Calculated properties

rev-vdW-DF2//r2SCAN+rVV10 predicts that SiH2(NHtBu)2 adsorbed on bare rutile TiO2(110) (intact molecule, surface coverage 0.65 nm^-2) (remark: not checked against measurements; depends on the slab's thickness; at best metastable, as a reacted form is lower in r2SCAN+rVV10) has a ΔE_ads (negative means binding) of -1.64 eV.
RPBE//rev-vdW-DF2 gives Mo((CH3)3CN)2(N(CH3)2)2 adsorbed on Si-terminated tetragonal MoSi2(112) precovered with 4.8 Cl per nm² (1.65 nm² cell) (remark: the same calculation in rev-vdW-DF2 missed its lab check on clean surfaces; the surface itself rearranges; the layer rearranges into a higher form than its reference, and a lower one may exist) a binding energy to the surface (negative if bound) of 2.63 eV.
rev-vdW-DF2 gives MoCp2Cl2 adsorbed on Mo(110) precovered with 14.3 Al per nm² (simulation cell of 1.75 nm² in the surface plane) (remark: this method missed its lab check on clean surfaces) a binding energy to the surface (negative if bound) of -1.55 eV.
r2SCAN+rVV10//rev-vdW-DF2 gives PF₃ adsorbed on Ni-terminated δ-Ni₂Si(100) (axes b < a < c) precovered with 8.6 SiCl per nm² (simulation cell of 1.05 nm² in the surface plane) (remark: the same calculation in rev-vdW-DF2 missed its lab check on clean surfaces; the layer rearranges into a lower form than its reference) a binding energy to the surface (negative if bound) of -0.18 eV.
rev-vdW-DF2 gives N₂H₄* on dmpd-precovered Ru(10-15) (1.2 dmpd/nm²) (1.69 nm² cell, dmpd: 2,4-dimethylpentadienyl) (remark: this method missed its lab check on clean surfaces) a binding energy to the surface (negative if bound) of -1.65 eV.
rev-vdW-DF2 predicts that chd adsorbed on Ir(111) precovered with 3.1 acac per nm² (1.61 nm² cell, acac: acetylacetonate, chd: 1,3-cyclohexadiene) (remark: this method missed its lab check on clean surfaces; the layer has a lower arrangement that the search missed; the search may have missed a lower arrangement of the layer) has a binding energy to the surface (negative if bound) of -0.39 eV.
rev-vdW-DF2 gives TiCpCl3 adsorbed on Si/Ti-terminated C54-TiSi2(131) (axes a < b < c) (remark: this method missed its lab check; some starts fell apart, so it may be short-lived) a binding energy to the surface (negative if bound) of -2.83 eV and a formation energy referenced to solid Ti and gas-phase CH₄, HCl and H₂ of -1.68 eV.
rev-vdW-DF2//r2SCAN+rVV10 gives the β-Si₃N₄(10-10) surface bearing 4.5 NH₂ and 4.5 NH per nm², with adsorbed CH₄ (intact molecule, surface coverage 0.76 nm^-2) (remark: not checked against measurements) a ΔE_ads (negative means binding) of -0.19 eV.